Simulation summary

GW (G0W0 from PBE) run on ZnO (F-43m), -4.5% biaxial strain in the (110) plane finished: calculated band gap = 1.68 eV [measured: unstrained ZnO (zinc blende, F-43m): band gap 3.27 eV]
vdW-DF-cx run on CsTiCl3 (P63/mmc) finished: calculated band gap = 0.00 eV
DFT (PBEsol) run on Co3Ni5Si3Ge (Pm) finished: calculated band gap = 0.00 eV
MACE-MPA-0 (machine-learned potential) run on Cd3In2O6 (R3m) finished: elastic constant C44 = 23.72 GPa
LAK run on ordered Sn0.5Ge0.5O2 (Cmmm), +3% strain applied along the [100] axis finished: calculated band gap = 1.86 eV
MACE-MPA-0 (machine-learned potential) run on Hf3Sb2S3 (P-62m) finished: bulk modulus = 73 GPa
MACE-MPA-0 (machine-learned potential) run on Si4CGe3 (Amm2), +1% strain applied along the [010] axis finished: volume = 18.6 Å³ per atom
SevenNet-l3i5 (machine-learned potential) run on Ti3TaSi8 (Cm), ε = +3.6% along [010], all other strain components zero finished: energy relative to the unstrained cell = 14.87 meV/atom, uniaxial stress, positive in tension = 8.816 GPa